Simulation summary

When monoclinic Cd3S2Se2Zn in Pm, monoclinic (-0.75% [010] uniaxial strain) is calculated with HSE06@PBE, the calculated band gap is 1.42 eV.